compound; case; method; remark; ⁶⁷Zn quadrupolar coupling constant C_Q [MHz]
a-InGaZnO4 obtained at a quenching rate of 270 K ps⁻¹; Zn atom (bonded to 4 O at 1.91 to 1.95 Å), defect-free, quenched sample 3; r²SCAN with semicore states; "such values missed their lab check; a learned potential made the glass"; 12.9